[rigid-ion Morse (force field)] MgZnO₂ (P-6m2, no. 187), +2% uniaxial strain along [1-100], other dimensions held: energy relative to the unstrained cell = 2.522 meV/atom, uniaxial stress, positive in tension = 3.612 GPa
[WC] AlB₂P₂As (I-4m2, no. 119), +1.5% uniaxial strain along [001]: energy relative to the unstrained cell = 2.111 meV/atom, uniaxial stress, positive in tension = 3.180 GPa